First-principles data

Crystal & Space group & Method & Lowest optical-branch frequency at the BZ center (negative for an imaginary mode) [cm-1] \\
\hline
TiGe$_3$ & Pm$\bar{3}$n & PET-OMat-S (machine-learned potential) & 27.11 \\
ZrSi$_5$N$_8$ & I$\bar{4}$ & PET-MAD-S 1.6 (machine-learned potential) & 89.86 \\